First-principles data

tetragonal P42/nmc phase of HfO$_2$ with Gd (6.25% of cation sites) and Si (3.12% of cation sites), charge-balanced by vacancies on 1.56% of the O sublattice, stress-free, one quasi-random Hf29Gd2SiO63 cell / HSE06 on r2SCAN+rVV10 geometries (remark: not checked against measurements; the tetragonal cell is distorted, and is tetragonal only on average; 4f levels left out) / highest filled level relative to the polar Pca21 phase's (aligned at the anions) -0.08 eV / lowest empty level relative to the polar Pca21 phase's (aligned at the anions) 0.31 eV